crystal & symmetry & system & functional & remark & result \\
\hline
HfSn2S6 & C2/m & - & r2SCAN+rVV10 & - & calculated bandgap 1.03 eV \\
CsBeCuS$_2$ & Cmme & point defect Mg$_{Be}$, 1 in every 8 substituted & MS0 & doubtful: it includes the strain energy of another functional's geometry & energy of substitution -0.72 eV \\
YIrPtSi$_2$ & P4/nmm & neutral point defect Pt$_{Ir}$, 40-atom supercell, elemental reference states & PET-OMat-S (machine-learned potential) & - & formation energy E$_f$ 0.12 eV \\
IrPt$_8$ & I4/mmm & (100) facet, 8.3 Å thick & HSE06 hybrid DFT & - & density of states within about 0.2 eV of the Fermi energy 1.198 states/eV per atom \\
BaLaNO & R3m & (11-20) facet, 9.4 Å thick & TM & - & VBM depth below vacuum 2.18 eV \\
Ca$_2$MnFe$_3$C$_4$ & C2 & - & DFT (PBEsol) & - & formation enthalpy -0.24 eV atom⁻¹ \\
Au2Ag5Al & Pbam & neutral Ag-on-Al antisite, 32-atom cell & r2SCAN+D3(BJ) & - & density of states within about 0.4 eV of the Fermi energy 0.252 states/eV per atom \\
IrCu$_3$Al$_6$ & - & (11-20)-cut slab, ~8 Å thick, outermost Al replaced by Ti & DFT (PBEsol) & - & density of states within about 0.2 eV of the Fermi energy 0.879 states/eV per atom; spin polarization around the Fermi energy 3.10 %; highest spin magnetic moment among all atomic sites 0.478 Bohr magnetons \\
Ba$_4$GeBr$_4$ & C2/m & (110) facet, 13.5 Å thick & r2SCAN meta-GGA & - & surface energy σ 0.45 J m-2 \\
CaPtIn6 & P4/mmm & - & r2SCAN meta-GGA & - & calculated bandgap 0.00 eV \\
Cs$_2$CaI$_2$Cl$_2$ & I4/mmm & - & HSE06 hybrid DFT & - & calculated bandgap 4.98 eV \\
Ti$_2$VGe$_6$ & C222 & - & PET-OMat-S (machine-learned potential) & - & Hill-averaged shear modulus G$_H$ 77.29 GPa; Hill-averaged Young's modulus 190.7 GPa; isotropic Poisson ratio (VRH) 0.234; aggregate compressional wave velocity V$_P$ 5.698 km s⁻¹; S-wave velocity of the polycrystalline material 3.360 km s⁻¹; θ$_D$ from elastic constants 442.7 K \\
Cr$_2$Co & I4/mmm & (001) facet, 11.1 Å thick & HSE12 & - & density of states within about 0.2 eV of the Fermi energy 0.341 states/eV per atom \\
Ag$_3$CuIn & Pnma & - & HSE12 & - & calculated bandgap 0.00 eV \\
NiSn6Bi & C2/m & (110) surface, 3.4 Å film & SG4 & - & density of states within about 0.2 eV of the Fermi energy 0.606 states/eV per atom \\
Ca4PdIn & C2/c & (010) surface, 13.8 Å film & vdW-DF2 & doubtful: it includes the strain energy of another functional's geometry & surface energy σ 0.57 J m-2 \\
CoPd5As & P4/mmm & neutral Co vacancy, 28-atom cell & r2SCAN meta-GGA & - & density of states within about 0.4 eV of the Fermi energy 0.514 states/eV per atom; spin polarization around the Fermi energy -1.39 %; total spin magnetic moment of the cell 3.044 Bohr magnetons; highest spin magnetic moment among all atomic sites 2.481 Bohr magnetons \\
BaInSnH & P3m1 & Pb substituting for In, 1 in 9 & PET-OMat-S (machine-learned potential) & - & energy of substitution 0.80 eV \\
Sc$_6$GeS$_5$ & C2/m & - & HISS & - & volume per atom 18.0 Å^3/atom \\
Fr$_2$Se$_3$ & Cmc2$_1$ & (110) facet, 19.5 Å thick & HSE06 hybrid DFT & - & VBM depth below vacuum 4.21 eV \\
CsCaAt$_3$ & P6$_3$/mmc & point defect Rb$_{Cs}$, 1 in every 6 substituted & HISS & - & calculated width of the largest electronic gap close to E$_F$ 3.810 eV; calculated energy of the lowest unoccupied state relative to the highest occupied state 3.810 eV \\
CaGa$_2$SiN$_4$ & I-42m & neutral point defect N$_{i}$, 32-atom supercell & HSE06 hybrid DFT & - & maximum atomic displacement in the host lattice 0.654 Å \\
B2 ruthenium aluminide & Pm-3m & point defect Sc$_{Ru}$, 1 in every 16 substituted & r2SCAN meta-GGA & - & lattice constant a 3.003 Å; ⟨d⟩ from the doped site to its 8 NNs 2.750 Å; atomic volume change ΔΩ/Ω$_0$ 2.081 % \\
CdSnSiO$_5$ & C2/c & neutral point defect V$_{Si}$, 48-atom supercell & TASK & - & calculated energy of the lowest unoccupied state relative to the highest occupied state 0.166 eV \\
ScPd$_5$S & P4/mmm & neutral point defect Sc$_{i}$, 28-atom supercell & HSE06 hybrid DFT & - & density of states within about 0.4 eV of the Fermi energy 0.260 states/eV per atom \\
Al6Cu2CoRh & P3m1, no. 156 & Hg_Al (next to 6 Al, 1 Co, 1 Cu and 3 Rh), on 1 of 18 sublattice sites & HSE06 hybrid DFT & - & energy of substitution 1.94 eV \\
InGa$_4$AsSb$_4$ & Imm2 & - & DFT (PBEsol) & - & volume per atom 28.4 Å^3/atom \\
Y$_3$Sc$_3$RhPbSi & P-6 & - & DFT-LDA & doubtful: it includes the strain energy of another functional's geometry & mixing enthalpy with respect to P-62m Y$_3$Sc$_3$RhSi$_2$ and P-62m Y$_3$Sc$_3$RhPb$_2$ 3.744 meV/atom \\
RuOsTe$_4$ & P2/m & - & r2SCAN meta-GGA & - & volume per atom 23.2 Å^3/atom \\
Zn$_6$S$_4$SeTe & Cm & neutral point defect Te$_{Zn}$ (site 4 of 6), 36-atom supercell & B3LYP & - & calculated width of the largest electronic gap close to E$_F$ 1.500 eV; calculated energy of the lowest unoccupied state relative to the highest occupied state 1.500 eV \\
BaAg$_2$BiAs & P4/nmm & - & r2SCAN meta-GGA & - & formation enthalpy -0.54 eV atom⁻¹ \\
Ag$_2$HgSnS$_2$Te$_2$ & C2 & point defect In$_{Hg}$, 1 in every 4 substituted & r2SCAN+D3(BJ)-ATM & doubtful: it includes the strain energy of another functional's geometry & energy of substitution -0.39 eV \\